Compound	Space group	Method	Remark	Formation energy [eV per atom]
trigonal NbTiHfN<sub>3</sub>	P3m1	DFT-PBEsol	-	-1.7
monoclinic ordered PbSnSe<sub>0.5</sub>Te<sub>1.5</sub>	C2/m	DFT (LDA)	doubtful: it includes the strain energy of another functional's geometry	-0.3